DFT results

Compound & Space group & Method & Result \\
\hline
Pd4H3 & #166 & r²SCAN+rVV10 & D_calc 10.73 g/cm3; energy above the lowest-energy combination of other phases 24 meV atom⁻¹; cohesive energy 3.62 eV/atom; density of states at the Fermi energy 0.24 per eV per atom \\
Co17Ni12 & I-43m & DFT (r2SCAN) & magnetization M 1.38 μB per atom \\
Rh6Sn4B & #194 & DFT (r2SCAN) & D_calc 9.74 g/cm3; energy above the lowest-energy combination of other phases -37 meV atom⁻¹; cohesive energy 5.19 eV/atom; density of states at the Fermi energy 0.22 per eV per atom \\
Ta6W5Rh & #71 & r²SCAN+rVV10 & D_calc 17.67 g/cm3; energy above the lowest-energy combination of other phases 5 meV atom⁻¹; cohesive energy 8.35 eV/atom; density of states at the Fermi energy 0.45 per eV per atom \\
HgCN5H2 & #14 & r²SCAN+rVV10 & shear elastic modulus 9 GPa; tensile modulus 26 GPa \\
silicon monosulfide & #63 & r²SCAN+D4 & work function difference ΔΦ between the two faces of a free-standing layer 0.00 eV \\
Mo3B2 & #127 & DFT (r2SCAN) & shear elastic modulus 185 GPa; tensile modulus 465 GPa \\
Zr3Cu3O(111) surface & #227 & r²SCAN+rVV10 & surface energy 1.96 J m-2 \\
Hg2GeSiP4 & #82 & hybrid DFT (HSE06) & theoretical minimum direct energy gap 1.50 eV; theoretical band gap with SOC 1.49 eV \\
half-Heusler ZrCoBi & - & DFT (r2SCAN) & D_calc 10.09 g/cm3; energy above the lowest-energy combination of other phases -94 meV atom⁻¹; cohesive energy 4.65 eV/atom \\
Nd2RhGe3 & #25 & r²SCAN+rVV10 & shear elastic modulus 42 GPa; tensile modulus 110 GPa \\
ZrPd2Al5(114) surface & #139 & DFT (r2SCAN) & surface energy 1.52 J m-2 \\